Simulation summary

Co$_2$AlGe$_2$ (P$\bar{3}$m1)
functional: RPA@r2SCAN
formation energy: -0.2 eV/atom

LaPd$_2$B$_2$C (I4/mmm)
functional: vdW-DF-cx
density of states N(E) averaged over approximately E$_F$ ± 0.2 eV: 0.356 states/eV per atom

ZrNb$_3$ (Fm$\bar{3}$m)
functional: PBEsol+SOC
volume: 18 A^3/atom

SrLi2GeS2Se2 (C2), -1% biaxial strain in the (001) plane
functional: DFT-r2SCAN
remark: without LO-TO splitting
maximum zone-center phonon frequency (no LO-TO splitting): 396 1/cm